First-principles data

L12 YPt3 (221) surface by r2SCAN meta-GGA → surface energy γ 1.86 J/m^2
GdIn6GaSe20 (10-1) surface [No. 1] by r2SCAN+rVV10 → surface energy γ 0.14 J/m^2
BaCa4S5 [I4/mmm], (112) surface by r2SCAN meta-GGA → surface energy γ 0.44 J/m^2
PdPt2Ag12Au21 [P-1], (11-1) surface by RPBE → surface energy γ 0.63 J/m^2
Pt11Ge6 [Imm2], (112) surface by r2SCAN meta-GGA → surface energy γ 1.22 J/m^2
epsilon-Ag3Sn [Pmmn], (021) surface by RPBE → surface energy γ 0.43 J/m^2
CaZnS2 (100) surface [No. 33] by r2SCAN meta-GGA → surface energy γ 0.40 J/m^2
Li3Zn2Be2Al3S10 [P1], (100) surface by r2SCAN meta-GGA → surface energy γ 0.51 J/m^2